DFT results

[r²SCAN] Si at the bcc W Σ9 (221)[1-10] symmetric tilt GB, areal solute density 1/0.90 nm⁻² (remark: this method missed its lab check): segregation energy from a substitutional site in bulk W (negative if bound) (most stable site) = -2.10 eV